| compound | symmetry | functional | result |
|---|---|---|---|
| Cd1 Pu1 Rb1 Te3 | Cmcm | r2SCAN+rVV10 | electron band mass 4.50 m₀ |
| YbNi2Ge | P63/mmc | r²SCAN | spectral width of the hyperbolic regime 0.00 eV; avg. Im ε_inter for λ from 800 to 2500 nm 33 |
| Y6AgGa2 | Immm | r²SCAN | Y 4d orbital occupancy per atom 2.0; EF-referenced center of mass of the occupied Y 4d partial DOS -1.22 eV; Ag 4d orbital occupancy per atom 9.7; EF-referenced center of mass of the occupied Ag 4d partial DOS -4.83 eV; Ga 4s orbital occupancy per atom 1.1; EF-referenced center of mass of the occupied Ga 4s partial DOS -6.27 eV |
| Bi1 Hg1 Li1 Mg1 | F-43m | r²SCAN | modulus of elasticity in shear 21.4 GPa; modulus of elasticity 54.5 GPa; transverse contraction ratio 0.27; theoretical density 8.00 g/cm^3; modulus of hydrostatic compression 40.1 GPa; universal anisotropy index (5G_V/GR + KV/KR − 6) 1.1 |